| Crystal | Space group | Case | Method | Result |
|---|---|---|---|---|
| Ca2AlAsO6 | R-3, no. 148 | - | DFT-r2SCAN | ΔEf -2.71 eV atom⁻¹ |
| Zr2FeAl3 | Pmna | - | DFT-r2SCAN | highest magnetic moment on any atom 2.52 μB; magnetic polarization J 0.00 T; Fermi-level spin polarization magnitude 0.0 %; energy of the lowest non-ferromagnetic order relative to the ferromagnetic state -102 meV per magnetic atom |
| LiBa2AgAs2 | P-6m2, no. 187 | - | r²SCAN+rVV10 | average volume per atom 27.1 Å^3/atom |
| ScTa4C3F | P-3m1, no. 164 | - | r²SCAN+D4 | density 11.80 g cm⁻³; density of states at the Fermi level 0.19 per eV per atom |
| Na4Ga2SnO7 | P2_1, no. 4 | - | r²SCANh | net spin moment 0.00 μB per atom |
| Na2WTcO6 | P21/c | - | r²SCAN+rVV10 | average volume per atom 11.2 Å^3/atom |
| Ca3PdIn3Ga2 | P-62m | element: H | DFT-r2SCAN | mean binding energy of hydrogen atoms occupying interstitial voids 0.38 eV atom⁻¹; relative volume change on filling with hydrogen 0.7 %; hydrogen atoms accommodated per host formula unit 1; energy of the H-filled structure relative to competing phases 60 meV/atom; unsigned volume change on hydrogen uptake, per atom taken up 1.4 Å^3 |
| Ba2SrTeO6 | Fm-3m | - | DFT-HSE06 | ΔEf -2.36 eV atom⁻¹ |
| TlAlTe2 | Immm | - | r²SCAN+rVV10 | average volume per atom 33.2 Å^3/atom |
| BeAlAsTe | Pca2_1, no. 29 | start: r²SCAN | GW (G0W0 from r²SCAN) | computed VBM–CBM gap 3.01 eV |
| aluminum chloride oxide | Pmmn, no. 59 | - | r²SCAN+D4 | net spin moment 0.00 μB per atom |
| GdPt5 | P6/mmm, no. 191 | - | DFT-r2SCAN | average volume per atom 18.1 Å^3/atom |